Compound; Theory; Remark; Thermodynamic energy threshold E_thr at 0 K [eV]
gas-phase dissociative ionization e⁻ + ScCl2(OMe) → ScCl(OMe) + Cl⁺ + 2 e⁻; CCSD(T)//ωB97X-D3(BJ); not checked against measurements; 18.21
gas-phase ion-pair formation e⁻ + SiF4(PMe3) → SiF4⁻ + PMe3⁺ + e⁻; ωB97M-V//ωB97X-D3(BJ); not checked against measurements; 8.35